Computed values

Task: estimate the r²SCAN+U result for a (110)-oriented Cs2CoF6 surface [Fm-3m] (top layer 2 F, then Cs2CoF2).
Answer: local magnetic moment of the topmost Co atoms 0.91 μB

Q: What does r²SCAN with HSE06 band edges give for N on P's site in 2-MnP4 [P-1] (site 2i at 0.4 0.3 0.96)?
A: The PL band width W(300 K) for hole capture by the -1 state is 0.35 eV.